Crystal  Space group  Functional  Volume [A^3/atom]
zinc indium nitride (Zn3In2N4)  R-3m  r²SCAN  14.3
Be4SiN4  P6_3mc  r²SCAN  7.5
Ge2WSe7  P2  r2SCAN+rVV10  26.3
strontium gallium silicide (Sr2Ga3Si4)  C2/m  r²SCAN  22.7
MnSnO6H6  R-3  r2SCAN+rVV10  8.6
gold ruthenium oxide (Au2RuO3)  Pm  r²SCAN  13.4
yttrium molybdenum iron silicide (Y4MoFe7Si8)  C2  r²SCAN  15.9
calcium gold antimonide (Ca4AuSb3)  P2_1/c  r²SCAN  32.6
Co3MnO8  Cmmm  r²SCAN  8.7
BiMg4Li2SbTe2  Cm  r2SCAN+rVV10  28.4
bismuth niobium rhenium oxide (BiNbReO6)  R3  HSE  14.0
BiAg5SeS3  P2_1  r2SCAN+rVV10  20.7
palladium copper antimonide (PdCu2Sb2)  P2_1/m  GGA-PBEsol  17.6
GaMn2Zn2BiTe4  Pmn2_1  r2SCAN+rVV10  29.9
palladium titanium oxide (PdTiO2)  P2_1/m  r2SCAN+U  12.4
yttrium zinc tantalum nitride (Y2Zn2TaN5)  R-3m  r²SCAN  12.7
yttrium magnesium nitride (YMg3N3)  Pnma  r²SCAN  13.4
intermetallic BaSr3Pt5  Cmc2_1  r²SCAN  25.6
NbBiSb2Te6  P-1  r2SCAN+rVV10  32.0
In2Ge3N4  C2/m  r²SCAN  15.6
Si2CNF  P3m1  r²SCAN  11.3
Cu5TeS4  I-4m2  r2SCAN+rVV10  18.3
intermetallic MgPtSn2  R-3m  r²SCAN  22.9
scandium boride (Sc4B)  I4/mmm  r²SCAN  22.2